Q: What does PBE0@PBE give for a (010) slab of ordered ZnS0.5Se0.5 (Cm) (film thickness 5.8 Å)?
A: The EA is 2.80 eV.

Q: What does r2SCAN give for a (100) slab of ordered CdSe0.5Te0.5 (Pmn21) (film thickness 4.4 Å)?
A: The EA is 3.38 eV.